DFT results

Formula & Symmetry & System & Theory & B$_{0}$ [GPa] & experiment \\
\hline
Nb & Im-3m & - & r2SCAN & 175 & bulk modulus = 171 GPa (isothermal, diamond anvil cell XRD) \\
Li3LuAs2 & No. 164 & - & r2SCAN & 60 & - \\
LuSeF & Pnma & - & r2SCAN & 85 & - \\
BeICl & Cmmm & - & r²SCAN+rVV10 & 13 & - \\
Ta$_{3}$MoNi$_{4}$Si$_{4}$ & Pm & - & r2SCAN & 239 & - \\
CaDyS$_{2}$ & Fd$\bar{3}$m & - & r2SCAN & 81 & - \\
LuSF & Pnma & - & r2SCAN & 95 & - \\
SiSeS & Pna2$_{1}$ & - & r²SCAN+rVV10 & 30 & - \\
Na$_{2}$Ge$_{2}$O$_{5}$ & P2$_{1}$/c & - & r2SCAN & 42 & - \\
LiCu5Be(BF4)F12 & P-1 & - & r²SCAN+rVV10 & 62 & - \\
Mn$_{8}$Be$_{3}$B$_{6}$ & Cmmm & - & r2SCAN & 161 & - \\
RbHClF & Cm & - & r2SCAN & 13 & - \\
CuAu2NbS4 & P-42m & - & r2SCAN & 40 & - \\
Pb$_{3}$SnPo$_{4}$ & Pm$\bar{3}$m & - & r2SCAN & 40 & - \\
YbBeF$_{4}$ & I4$_{1}$/a & - & r2SCAN & 97 & - \\
ErB2C2 & No. 127 & - & r2SCAN & 193 & - \\
AgAlTe2 & I-42d & - & r2SCAN & 47 & - \\
SrMg$_{2}$F$_{6}$ & P$\bar{3}$1m & - & r2SCAN & 74 & - \\
TmZn$_{5}$ & P6/mmm & - & r2SCAN & 95 & - \\
Na$_{12}$MgTe$_{3}$F$_{8}$ & I$\bar{4}$3m & - & r2SCAN & 34 & - \\
LuFe$_{2}$B$_{2}$ & I4/mmm & no spin & r2SCAN & 117 & - \\
DyRh3B2 & No. 191 & - & r2SCAN & 228 & - \\
Tl2(OH)Cl & P21/m & - & vdW-DF-cx & 19 & - \\
CsRb(N3)2 & P4/nbm & - & r2SCAN & 19 & - \\